First-principles data

Crystal	System	Method	Remark	Rh-H bond length in the transition state (breaking bond) [Å]	Transition-state imaginary-mode wavenumber with immobile slab atoms, sign dropped [cm⁻¹]	net Bader charge of the adsorbate at the transition state [e]	Change in forward activation energy on including zero-point energy [eV]
RhH(PF₃)₄* → Rh(PF₃)₄* + H* on Rh(111) precovered with 7.6 O/nm²	slab area 1.57 × 10⁻¹⁴ cm² per cell	rev-vdW-DF2	the layer has a lower arrangement that the search missed; the search may have missed a lower arrangement of the layer	2.63	122	0.11	-0.09